Computed values

According to revPBE, the tetragonal ordered AlP$_{0.8}$As$_{0.2}$(100) surface in I$\bar{4}$ (4.4 Å slab) has an electron affinity χ of 4.54 eV.

At the PBE0@PBE level, ZrSn2S3Se3 in Cm shows a calculated lowest direct bandgap of 2.138 eV.

At the PBE+D3(BJ) level, a 2D sheet of hexagonal VSSe in P6$_3$mc (3L) shows a mean NN distance of 2.379 angstrom, a thickness between the outermost atoms of 14.92 angstrom and an average spacing between adjacent layers of 5.928 angstrom.

At the LDA+U level, monoclinic MgZnV$_2$F$_{10}$ in C2 shows an atomic volume of 12.0 Å³/atom.